Computed values

Mg4Ga2N (magnesium gallium nitride) in I41/amd, #141 by DFT (r2SCAN) -> average volume per atom 16 Å³ per atom